At the r2SCAN+rVV10 level, Cu1 Mo3 Se4 (space group No. 2) shows a total magnetic moment per atom of 0.00 μB per atom.
According to PBE0, Ca1 N4 Si2 Sr1 (space group No. 82) has a DFT-PBE0 energy gap E_g of 5.76 eV.
At the G0W0 from r2SCAN level, Hf1 O2 S2 Zr1 (space group No. 166) (start: r²SCAN) shows a minimum direct gap from r²SCAN-based G₀W₀ of 2.79 eV and an energy difference between the lowest direct and fundamental quasiparticle gaps (G₀W₀, r²SCAN starting point) of 0.74 eV.
According to DFT-PBE, Lu2TaOs5Si2 (space group P4/mbm) has a volume per atom of 16.3 Å^3/atom.
According to DFT-r2SCAN, Gd15 O20 Se4 Y1 (space group No. 156) has a formation energy per atom of -3.51 eV/atom.
According to DFT-r2SCAN, Fe3 Ge1 Hf1 Mg1 (space group No. 164) has a total magnetic moment per atom of 0.00 μB per atom.
According to DFT-r2SCAN, Fe1 O6 Pb1 Ra2 (space group No. 99) has a ρ of 9.05 g cm⁻³, a decomposition energy ΔE_d (compound minus competing phases) of 58 meV atom⁻¹, a cohesion energy of 4.70 eV/atom and a DOS(E_F) of 0.11 per eV per atom.
According to r2SCAN+U, CsCoFeO4 (space group R3) has a largest local moment of 3.51 μ_B, a J_s of 0.00 T and an energy advantage of parallel spin alignment over the best alternative arrangement of -607 meV per magnetic atom.
According to DFT-r2SCAN, K2 Mn3 S4 (space group No. 8) has a volume per atom of 22.9 Å^3/atom.
According to DFT-r2SCAN, F6 Na1 Tl1 Zn2 (space group No. 26) has a volume per atom of 13.1 Å^3/atom.
At the HSE06+D3 level, VPS3 (vanadium phosphorus trisulfide) (space group No. 12) shows a largest local moment of 2.31 μ_B, a J_s of 0.00 T and an energy advantage of parallel spin alignment over the best alternative arrangement of -238 meV per magnetic atom.
At the DFT-r2SCAN level, K4V2O7 (potassium pyrovanadate) (space group No. 12) shows a ρ of 2.51 g cm⁻³, a decomposition energy ΔE_d (compound minus competing phases) of 87 meV atom⁻¹ and a cohesion energy of 4.89 eV/atom.